First-principles data

Within rev-vdW-DF2, monoclinic TiBrClI (space group No. 11) is found to have a mean distance from Br to its 2 nearest neighbours of 2.572 Å and a mean distance from Cl to its 2 nearest neighbours of 2.405 Å.